Calculated properties

At the r²SCAN level, ZnPdCaSi2 [#119] shows a ρ(300 K) of 11.0 uOhm cm.